First-principles data

## K3LiIrO4 (#15), neutral K-site vacancy (4-fold site), 36-atom supercell, elemental reference states
hybrid DFT (HSE06) results
remark: doubtful: it includes the strain energy of another functional's geometry
defect formation energy: 2.9 eV

## TaCo2Ni, film, in (100) orientation,, roughly 9 Å in thickness, outermost Co sites occupied by Ru
hybrid DFT (HSE06) results
net moment: 0.6 μB/atom